| Formula | Symmetry | System | Functional | Remark | Electron affinity χ [eV] |
|---|---|---|---|---|---|
| hexagonal bismuth selenobromide | P63mc | 2D slab, 4 layers | HSE06+D3 | doubtful | 5.81 |